Calculated properties

We ran r²SCAN on Hg3Ga2S6 (P21, monoclinic) and found that its binding energy of a hydrogen-like donor is 12.8 meV, its orbital radius of a hydrogen-like donor is 36.1 Å and its static permittivity that screens a point charge is 15.6.
When Mg3Pt6HgGa2 (P3) is calculated with r²SCAN, the energy of formation is -0.6 eV/atom.